DFT results

According to r2SCAN, HfNpSr2O6 (C2/m, #12) has an enthalpy of formation of -3.52 eV per atom.
At the r2SCAN level, GaPdZr4 (I422, #97) shows an enthalpy of formation of -0.49 eV per atom.
At the r2SCAN level, AuNi3Ca2Ge4 (P-4m2, #115) shows an enthalpy of formation of -0.50 eV per atom.
According to r2SCAN, Nb4Sn2CN (P-3m1) has an enthalpy of formation of -0.56 eV per atom.
At the r2SCAN level, Pd6YO8 (Fm-3m, #225) shows an enthalpy of formation of -1.14 eV per atom.
At the r²SCAN+rVV10 level, Ag2LaBr5 (C2/c, #15) shows an enthalpy of formation of -1.29 eV per atom.
According to r2SCAN, AlPtY4 (F-43m, #216) has an enthalpy of formation of -0.68 eV per atom.
According to r2SCAN, In2Pd2MgLi (P-3m1, #164) has an enthalpy of formation of -0.61 eV per atom.
According to r2SCAN, CrCsH4 (C2/m, #12) has an enthalpy of formation of -0.13 eV per atom.
At the r2SCAN level, tau-boride Ni21Tm2B6 shows an enthalpy of formation of -0.35 eV per atom.
According to r2SCAN, Ca8Pd3Ag2 (Cmmm) has an enthalpy of formation of -0.40 eV per atom.
At the r2SCAN level, Mg2IrAl3 (R-3m) shows an enthalpy of formation of -0.44 eV per atom.